Computed values

| Formula | Space group | System | Functional | Remark | Result |
|---|---|---|---|---|---|
| CH$_3$CH(CH$_3$)OH(a) → CH$_3$CH(CH$_3$)O(a) + H(a) on Ir(111) precovered with 1.9 hexafluoroacetylacetonato ligands/nm² | - | 1.61 nm² cell, hfac: hexafluoroacetylacetonate | r²SCAN+rVV10//rev-vdW-DF2 | the same calculation in rev-vdW-DF2 missed its lab check on clean surfaces' barriers | activation barrier from the adsorbed reactant 1.03 eV |
| β-trisilicon tetranitride | - | Tc-for-Si substitution (Tc$_{\mathrm{Si}}$), charge +2, spin 1/2, about Cs symmetry, nucleus: N with 2 Si at 1.78 to 1.81 Å and 1 Tc at 1.82 Å, 1.82 Å from the atom with the most spin, mean of 2 alike | PBEsol on HSE06 geometries | - | isotropic ¹⁴N hyperfine coupling a -2.87 MHz; axial ¹⁴N hyperfine coupling b (A∥ = a + 2b) 1.64 MHz; quadrupole coupling eQVzz/h of ¹⁴N 0.69 MHz; net spin on the atom (in its Voronoi cell) 0.022 electrons |
| silver diffusion along the Σ5 (210)[001] symmetric tilt grain boundary in fcc rhodium | - | - | RPBE | the same calculation in r2SCAN missed its lab check | migration barrier of the pair of substitutional Ag and a vacancy on Rh sites (along [001]) 1.58 eV; migration barrier of the pair of substitutional Ag and a vacancy on Rh sites (along [1-20]) 1.77 eV; migration barrier of the Ag interstitial or interstitialcy (along [001]) 1.44 eV; migration barrier of the Ag interstitial or interstitialcy (along [1-20]) 1.94 eV |
| reaction TiF4* + H* → TiF3* + HF* on Al-terminated γ-TiAl(110) precovered with 8.8 H per nm² | - | A = 1.37 nm² | optB88-vdW//rev-vdW-DF2 | the same calculation in rev-vdW-DF2 missed its lab check on clean surfaces' barriers; a lower path, on which other bonds change too, may exist; only an estimate, as no saddle converged | activation barrier from the separately adsorbed reactants 2.44 eV; energy of the transition state less that on the clean surface, both relative to the gas -0.23 eV |
| alpha-aluminum(III) oxide | R-3c, rhombohedral | Mn-for-Al substitution (Mn$_{\mathrm{Al}}$), charge +1, spin 3/2, about C3 symmetry, nucleus: Al with 6 O at 1.85 to 1.97 Å, 3.49 Å from the atom with the most spin, mean of 3 alike | HSE06 | the isotropic part lacks core polarization | isotropic ²⁷Al hyperfine coupling a 0.95 MHz; axial ²⁷Al hyperfine coupling b (A∥ = a + 2b) 0.52 MHz |
| indium gallium oxide (amorphous, 1 In per 2 Ga) | - | Ga atom (bonded to 4 O at 1.83 to 1.91 Å), no defects, quench #7 | LAK on r²SCAN geometries | such values missed their lab check; a learned potential made the glass | quadrupole coupling C_Q of ⁷¹Ga 16.7 MHz |
| gaseous AsMe(NHtBu) | - | name: (tert-butylamido)(methyl)arsenic | ωB97M-V//ωB97X-D3(BJ) | not checked against measurements | adiabatic electron affinity 0.66 eV |
| Ta(CH$_3$)$_3$Cl$_2$* → Ta(CH$_2$)(CH$_3$)$_2$Cl$_2$* + H* elementary reaction on Al-terminated Al$_3$Ta ((110) facet) with an H precoverage of 17.2 per nm² | - | A = 1.4 nm² | harmonic transition-state theory on optB88-vdW//rev-vdW-DF2 | the same calculation in rev-vdW-DF2 missed its lab check on clean surfaces' barriers; the surface itself rearranges; the layer rearranges into a higher form than its reference, and a lower one may exist; the search may have missed a lower arrangement of the layer; may include a further rebuilding of the surface; a lower path may have been missed; may be too fast, as any rise to the separated fragments isn't counted | log10 of the forward rate constant in s⁻¹ (200 °C) -2.8; log10 of the forward rate constant in s⁻¹ (300 °C) -0.3; log10 of the forward rate constant in s⁻¹ (400 °C) 1.4; log10 of the reaction probability per collision from the gas (300 °C, if the layer doesn't block it) -12.7 |
| ZnTe (F-43m) with As on 6.25% of the Te sites (1.1×10²¹ cm⁻³) | - | periodic array of neutral dopants, at the undoped r2SCAN+rVV10 lattice, no spin-orbit coupling | HSE06 on r²SCAN geometries | this method missed its lab check | computed change in the band gap (undoped host with as many holes in jellium) -0.010 eV; rise of the absorption edge (undoped host with as many holes in jellium) 0.460 eV; optical effective mass (undoped host with as many holes in jellium) 0.533 m_e; unscreened plasma energy (undoped host with as many holes in jellium) 1.70 eV |
| Co | Fm-3m | Mn-N pair (Mn on Co's site and interstitial N), 108-site supercell, 1.91 Å apart, sharing 4 host neighbours, N beside 5 Co | r2SCAN | the functionals find different magnetic states | magnetic moment of Mn 3.21 μB; magnetic moment of N 0.09 μB |
| (Ge, Ce)-codoped t-ZrO$_2$ (P42/nmc) with dopants on 3.12% and 3.12% of cation sites, respectively | - | cell and ions relaxed to zero stress, single Zr$_{30}$GeCeO$_{64}$ SQS cell | HSE06 | not checked against measurements | computed band gap (counting any defect levels) 4.3 eV |
| heavily doped ZnSe (F-43m) with 3.12% substitution of Se by As ([As] = 6.9×10²⁰ cm⁻³) | - | periodically repeated neutral dopants, lattice constants fixed at the undoped r2SCAN values, no SOC | r2SCAN | not checked against measurements | Fermi level below the valence band edge (undoped host with as many holes in jellium) 0.143 eV |
| monoclinic hafnium(IV) oxide | - | Mg–Nb complex (Mg$_{\mathrm{Hf}}$–Nb$_{\mathrm{Hf}}$), charge -2, spin 1/2, about C1 symmetry, nucleus: O with 1 Nb at 1.92 Å, 1 Mg at 2.05 Å and 1 Hf at 2.08 Å, 1.92 Å from the atom with the most spin | DD-PBE0 on HSE06 geometries | - | isotropic ¹⁷O hyperfine coupling a 3.31 MHz; axial ¹⁷O hyperfine coupling b (A∥ = a + 2b) -6.00 MHz; quadrupole coupling eQVzz/h of ¹⁷O 2.02 MHz; net spin on the atom (in its Voronoi cell) 0.031 electrons |
| Fe(C$_4$H$_{14}$N$_3$)(OH)(H$_2$O)$_3$³⁺ (aq) | - | octahedral, sextet, ligand bound by 2 amine N, protonated at amine N; ligand, in any protonation state: diethylenetriamine | ωB97M-V/SMD//B3LYP-D4 with no outer waters | - | HOMO energy -10.364 eV; LUMO energy (may be a diffuse state) -1.580 eV; continuum solvation energy -1693.5 kJ/mol; dipole moment (about the center of mass) 7.27 D |
| tin-doped α-Ga$_2$O$_3$, R-3c, with Sn substituting for 1.56% of the Ga atoms (6.5×10²⁰ /cm³) | - | periodic array of neutral dopants, at the undoped r2SCAN lattice, site symmetry 3 | r2SCAN | not checked against measurements | mean nearest-neighbor distance of Sn 2.057 Å; shortest nearest-neighbor distance of Sn 2.007 Å; longest nearest-neighbor distance of Sn 2.106 Å; displacement of Sn from the lattice site 0.01 Å; mean nearest-neighbor distance of the replaced atom in the undoped host 1.999 Å |
| the reaction CH3CH2OH* → CH2CH2OH* + H* on Mo(110) precovered with 1.7 C6H6 per nm² | - | 1.75 nm² cell | harmonic transition-state theory on rev-vdW-DF2 | this method missed its lab check on clean surfaces' barriers | log10 of the forward rate constant in s⁻¹ (200 °C) 6.5; log10 of the forward rate constant in s⁻¹ (300 °C) 7.5; log10 of the forward rate constant in s⁻¹ (400 °C) 8.2; log10 of the backward rate constant in s⁻¹ (300 °C, per site at unit coverages) 2.5 |
| Hf0.5Zr0.5O2/SiO2 on Si(001) | - | O atom (bonded to 1 H at 0.97 Å, 1 Si at 1.69 Å and 1 Zr at 2.21 Å; bonded to the added H; 0.6 Å into the amorphous SiO2 from the SiO2/Hf0.5Zr0.5O2 interface nearest the channel's lower face) at interstitial H (charge +1; 1.2 Å into the amorphous SiO2 from the SiO2/Hf0.5Zr0.5O2 interface nearest the channel's lower face) in a stack | PBEsol ΔSCF on HSE06 geometries | atoms' shifts narrowly missed their lab check; one small model of the interface; a final state kept from drawing electrons into an empty level | core-level O 1s binding-energy shift (relative to the mean line inside the amorphous SiO2 on the channel's upper face without the defect) 1.67 eV; initial-state part of the O 1s shift (relative to the mean line inside the amorphous SiO2 on the channel's upper face without the defect) 1.65 eV; final-state (screening) part of the O 1s shift (relative to the mean line inside the amorphous SiO2 on the channel's upper face without the defect) 0.02 eV |
| orthorhombic Mo$_2$C (molybdenum hemicarbide) | Pbcn, orthorhombic | Pt interstitial migration, axes a < c < b | r2SCAN | not checked against measurements; a lower, disordered structure isn't counted | migration barrier (along [001]) 0.95 eV; migration barrier (in all three dimensions) 1.78 eV; solution energy at the highest saddle (against bulk Pt) 6.36 eV |
| monoclinic gallium sesquioxide | - | Se-for-O substitution (Se$_{\mathrm{O}}$), O site surrounded by 3 Ga atoms averaging 1.91 Å away, m$_{tot}$(q = +4) = 0 μB, m$_{tot}$(q = +3) = 1 μB, q = +4 not in its ground-state configuration | DD-r²SCAN | it has rearranged away from the named sites; one charge is never the lowest (negative U); an unsure charge correction | mass-weighted displacement ΔQ between the charge states (+4/+3) 5.55 amu^½ Å; largest displacement of an atom between the charge states (+4/+3) 0.48 Å |
| wurtzite GaN (0001) slab model (space group P63mc, 7 cation layers, no substrate) | - | 2×2 cell, 3 pairs of OH⁻ (+ face) and H⁺ (− face), 1 Ga → Y per 35 Å² cell, dopants mid-film in the middle layers | r²SCAN+rVV10 | not checked against measurements | mean change on doping in the bond vectors of cation layer 7 (counted from the polarization's positive face) 0.01 Å |
| gallium zinc oxide (amorphous, 2 Ga per 1 Zn) | - | O atom (neighbours Ga at 1.90 Å (which has 4 O), Ga at 1.94 Å (4 O), Zn at 2.00 Å (4 O); 1.95 Å from the defect) at an O vacancy (charge +2; the missing O was bonded to 2 Ga and 1 Zn; nearest metals Zn at 1.8 Å, Ga at 2.1 Å, Ga at 2.6 Å, Zn at 3.0 Å and Ga at 3.3 Å), 1 eV line broadening, absolute energy scale set by the measured peak of ZnO | r²SCAN with a full core hole | such values missed their lab check; a learned potential made the glass | onset of the O K-edge absorption (where the cross-section reaches 0.25 Mb) 532.48 eV; centroid of the O K-edge absorption (over 528 to 548 eV) 538.47 eV; peak energy of the O K-edge absorption (1st of 2 peaks) 534.0 eV; peak energy of the O K-edge absorption (2nd of 2 peaks) 542.6 eV |
| gaseous CrBr | - | name: chromium monobromide | binary-encounter-Bethe (BEB) theory on G0W0 levels//ωB97X-D3(BJ) | not checked against measurements | peak total electron-impact ionization cross section 9.39 Å²; electron energy at the peak of the ionization cross section 67 eV |
| Zn2SnO4 (P4122) with Ce on 12.5% of the Sn sites (1.5×10²¹ cm⁻³) | - | periodic array of neutral dopants, at the undoped r2SCAN lattice, no spin-orbit coupling | HSE06 on r²SCAN geometries | not checked against measurements | number of free carriers per dopant in the host's bands 0.00; computed band gap of the undoped host 3.226 eV; computed gap between the doped cell's filled and empty bands (at the sampled k-points) 3.381 eV |
| amorphous In-Ga-Zn oxide (In:Ga:Zn = 3:1:1) | - | O atom (bonded to 2 In and 2 Ga at 1.89 to 2.31 Å), defect-free, quenched sample 8 | r²SCAN with semicore states | such values missed their lab check; a learned potential made the glass | quadrupole coupling C_Q of ¹⁷O 1.74 MHz |
| CuAu-I Ga$_{0.5}$Al$_{0.5}$As | - | Ba-for-Al substitution (Ba$_{\mathrm{Al}}$), chemically ordered alloy | r²SCAN with HSE06 band edges | a further charge may be stable; this method missed its lab check | highest stable charge 0.00 e; lowest stable charge -1 e |
| gaseous WCl5(OSiMe3) | - | name: pentachloro(trimethylsiloxo)tungsten | ωB97M-V//ωB97X-D3(BJ) | not checked against measurements; the ion is at best metastable | adiabatic ionization energy 9.43 eV |
| 4H-carborundum | - | Ge–P complex (Ge$_{\mathrm{Si}}$–P$_{\mathrm{Si}}$), 4H polytype, charge +1, Cs symmetry, atom: the defect's P, with 4 C as neighbours | HSE06 at r²SCAN's lattice | - | single-atom (Einstein) wavenumber (stiffest axis, with all other atoms held) 529 cm-1 |
| amorphous InGaZnO4 of low density (5.53 g/cm³) | - | O atom (bonded to 3 In; to 3 In and 1 Zn without the defect; 2.47 Å from the defect) at an O vacancy with one H 2.5 Å away (charge -1; as H on metal; the missing O was bonded to 4 In; the metals nearest to the vacant site are In at 1.9 Å, In at 2.0 Å, In at 2.5 Å, In at 2.7 Å and Ga at 3.6 Å) | LAK on r²SCAN geometries | such values missed their lab check; a learned potential made the glass; metals trap two of the electrons, and in HSE06 such forms are almost never as stable as charge +1; includes a lasting rearrangement of the glass | quadrupole coupling C_Q of ¹⁷O -4.08 MHz |
| amorphous Ta2O5 with 4.7 OH per nm² | - | Hf atom (in C8H26HfN4; bonded to 4 N, and to 2 O of the surface) of reacted Hf(NMe2)4 (turned into C8H26HfN4 (with H2 from the slab, on O)), coverage 0.79 per nm² | PBEsol ΔSCF on r²SCAN+rVV10 geometries | its lab check passed, but had no case like this; one small patch, and a learned potential made the glass; the surface is metastable, as it has a lower form; its calibration, in a metal, may not carry over; other products may be lower; less sure for a transition metal in a compound | core-level Hf 4f7/2 binding energy (from the vacuum level of the adsorbate-free surface, calibrated to one measured line) 20.60 eV |
| Si-site Al at the coherently matched interface of TiSi$_2$(001) (C54 structure) with SiO$_2$(0001) (α-quartz, O termination) | - | 0.59 nm² per solute atom, 1:1 coincidence of surface unit cells, 0.1° in-plane rotation, strain in SiO$_2$ of -2.9% and -3.4%, a-axis shortest and c-axis longest | r2SCAN | this method missed its lab check; an idealized interface, with no sites tried inside the SiO2; the host has moments that may be an artifact; the conductor would break within itself first; the fracture surfaces are metastable; the bare oxygen-rich face may have a lower form | Rice-Wang change in the work of separation per solute atom (negative if embrittling) (solute on the TiSi2 fracture surface) 1.20 eV; change in the work of separation per area (solute on the TiSi2 fracture surface) 0.33 J/m² |
| tetragonal MoSi$_2$ (moly disilicide) | I4/mmm, tetragonal | Ga-for-Si substitution (Ga$_{\mathrm{Si}}$) | RPBE on r²SCAN geometries | not checked against measurements; may not be converged with the cell's size | solution energy (against bulk Ga and bulk Si) 0.55 eV |
| single Ru adatom at a densely packed step edge of Ag(100) | - | - | transition-state theory on r²SCAN+rVV10 | this method missed its lab check on barriers; the adatom is metastable, as it's lower once it enters or rearranges the surface | rate per path of hopping on the terrace (25 °C) 2.4 s⁻¹; rate per path of hopping on the terrace (100 °C) 670 s⁻¹; rate per path of hopping on the terrace (250 °C) 420000 s⁻¹; rate per path of hopping on the terrace (400 °C) 1.5e+07 s⁻¹ |